Computed values

PBEsol predicts that V5Te4 in #87 has a net spin moment of 0.0 μ_B/atom.
LDA predicts that CrN in #139 ((110)-plane biaxial strain: +2%) has a net spin moment of 0.0 μ_B/atom.
PBEsol+SOC gives Cs2MnF6 in P-3m1 (+2% biaxial strain in the (0001) plane) a net spin moment of 0.3 μ_B/atom.
PBEsol+SOC gives PuB6 in #123 a net spin moment of 0.0 μ_B/atom.
r2SCAN+D3(BJ) predicts that C10H6Cl2CuI4N2 in P-1 has a net spin moment of 0.0 μ_B/atom.
PBEsol predicts that MnBeZn2S4 in #121 has a net spin moment of 0.6 μ_B/atom.
r2SCAN predicts that Hf2Ir2Co2InGa in #82 has a net spin moment of 0.3 μ_B/atom.
PBEsol gives NiCo4Ge2 in R-3m a net spin moment of 0.3 μ_B/atom.
LDA gives TiVCrN3 in P3m1 a net spin moment of 0.3 μ_B/atom.
r2SCAN gives Au2CoGeS4 in #31 (remark: not the ground state) a net spin moment of 0.4 μ_B/atom.
PBEsol gives RbCoO6Br in #149 a net spin moment of 0.1 μ_B/atom.
OFR2 gives Co3NiCu2 in #38 a net spin moment of 1.0 μ_B/atom.
LDA gives Cu2MnSiSSe3 in #8 a net spin moment of 0.6 μ_B/atom.
r2SCAN gives CoPd3In2 in Cm a net spin moment of 0.3 μ_B/atom.
LDA predicts that VGeO4 in #82 has a net spin moment of 0.2 μ_B/atom.
PBEsol predicts that RhCo3 in P-6m2 has a net spin moment of 1.4 μ_B/atom.
LDA (VWN) predicts that Sc3CoPt2 in #123 (P = 4 GPa) (remark: doubtful) has a net spin moment of 0.0 μ_B/atom.
PBEsol predicts that Ba4IrO6 in #167 has a net spin moment of 0.1 μ_B/atom.
r2SCAN+SOC predicts that UNiP2 in #129 has a net spin moment of 0.3 μ_B/atom.
r2SCAN gives double perovskite Sr2CrNbO6 (antiferromagnetic order between adjacent (111) planes) a net spin moment of 0.0 μ_B/atom.
AM05 predicts that Ti4CoCu in #123 has a net spin moment of 0.0 μ_B/atom.
PBEsol gives Pt4NiAg in #123 (antiferromagnetic order between adjacent (110) planes) a net spin moment of 0.0 μ_B/atom.
HSEsol gives Fe2Ir3 in C2/m (spins up-up-down) a net spin moment of 0.5 μ_B/atom.
optPBE-vdW predicts that Ba2LaRuO6 in #148 has a net spin moment of 0.3 μ_B/atom.